When the (101) BaWSe₄ surface (space group Pnma, orthorhombic) is calculated with r2SCAN+rVV10 (remark: perhaps lowered by a distortion), the surface energy γ is 0.28 J/m².